DFT results

(101) surface of α-cristobalite (SiO2) with 4.9 F nm⁻², recoil ejection of SiF from the surface, kick 50° from the outward normal at a random open azimuth to the group SiF as a whole, which has 3 Si-O bonds to the surface and whose Si lies 1.45 Å below the highest atom, 1.63 nm² cell at 0 K, one trajectory after a recoil of 29.55 eV | r2SCAN molecular dynamics | magnetic moment within the SiF's atomic spheres (at 7.44 fs) 0.00 μB | magnetic moment within the SiF's atomic spheres (at 17.27 fs) 0.36 μB | magnetic moment within the SiF's atomic spheres (at 28.75 fs) 0.02 μB | magnetic moment within the SiF's atomic spheres (at 40.65 fs) 0.00 μB | magnetic moment within the SiF's atomic spheres (at 55.91 fs) 0.00 μB | magnetic moment within the SiF's atomic spheres (at 71.71 fs) 0.02 μB